Within PET-MAD-S 1.6 (machine-learned potential), orthorhombic Sc3AlInN5 (Imm2) (remark: doubtful: the cell and its end members may not have kept one structure) is found to have an energy of mixing from Sc3In2N5 and Sc3Al2N5 in the Immm structure of 35.81 meV/atom.